MgAl7Mo8O24 (P1) by r2SCAN+U -> B0 129 GPa
Cs2RbLi2Te2 (P4/nmm) by r2SCAN+rVV10 -> B0 10 GPa
HfMo2O8 (P-31c) by DFT (r2SCAN) -> B0 22 GPa
Bi4Ru6O19 (P1) by DFT (r2SCAN) -> B0 81 GPa
LaZrAs (P4/nmm) by DFT (r2SCAN) -> B0 76 GPa
BeHfTe (P-3m1) by DFT (r2SCAN) -> B0 46 GPa
AgZnAl (P-3m1) by DFT (r2SCAN) -> B0 99 GPa
Bi3SCl7 (P3m1) by r2SCAN+D4 -> B0 14 GPa